compound	space group	method	mean electron effective mass [m_e]
Ba₂BiO₈Sb₃	Cm	rev-vdW-DF2	2.08